beta-gallium oxide (C2/m, No. 12), complex formed by fluorine on the oxygen site and a gallium vacancy ($\mathrm{F_{O}}$–$\mathrm{V_{Ga}}$), charge -2, on the Ga site with 4 O at 1.84 to 1.87 Å, the Ga site with 4 O at 1.84 to 1.87 Å, the Ga site with 4 O at 1.84 to 1.87 Å and the O site with 3 Ga at 1.84 to 1.94 Å, atom: Ga with 6 O at 1.92 to 2.04 Å, part of the defect / HSE06 ΔSCF on r2SCAN geometries (remark: such values missed their lab check, which had only other elements) / Ga 2p XPS chemical shift vs. the mean of all gallium sites in the defect-free crystal -0.83 eV
non-crystalline In–Ga–Zn oxide with [In]:[Ga]:[Zn] = 1:3:6, Ga atom (neighbours O at 1.84, 1.88 and 1.93 Å; H at 1.56 Å; nearest metal Zn at 3.02 Å; 1.56 Å from the defect) at an O vacancy holding one H (charge -1; as H on metal; the missing O was bonded to 2 Ga and 2 Zn; nearest metals Ga at 1.8 Å, Ga at 2.2 Å, Zn at 2.4 Å, Zn at 2.6 Å and Zn at 2.9 Å) / HSE06 ΔSCF on r2SCAN geometries (remark: not checked against measurements; a learned potential made the glass; metals trap two of the electrons, and in HSE06 such forms are almost never as stable as charge +1; without the cell's charged background, about 0.2 eV higher per unit of positive charge) / XPS chemical shift ΔE$_{b}$ of the Ga 2p level relative to its mean in the defect-free film 0.23 eV